Calculated properties

Formula & Symmetry & Case & Theory & Remark & Calculated E$_g$^dir [eV] \\
\hline
cubic La$_4$ZnAs$_4$O & P$\bar{4}$3m & +3% (001) biaxial strain, out-of-plane dimension fixed & PBEsol0 & - & 1.097 \\
cubic Cu$_4$ICl$_3$ & P$\bar{4}$3m & biaxial ε$_∥$ = -3%, (111) plane & PBE0 & doubtful: the pseudopotential, basis or grid may have caused an error & 2.362 \\